First-principles data

* AgSi₂P₃ (space group Imm2): vdW-DF-cx energy of formation -0.08 eV/atom